First-principles data

Within r2SCAN on HSE06 geometries, a chromium atom occupying an indium lattice site in bixbyite In₂O₃ [Ia3̄] (charge 0, spin 3/2, on the In site with 6 O at a mean 2.18 Å, about S6 symmetry, nucleus: O with 4 In at 2.13 to 2.22 Å, 4.09 Å from the atom with the most spin, mean of 6 alike) (remark: in a test radical the isotropic part was over 25% off the all-electron value) is found to have a ¹⁷O Fermi contact term of -1.23 MHz and a ¹⁷O anisotropic hfi parameter (A∥ − a)/2 of -0.20 MHz.